PtSeO3 [P21/m]
functional: r²SCAN+rVV10
mean nearest-neighbour (NN) distance of platinum for a coordination number of 4: 2.016 Å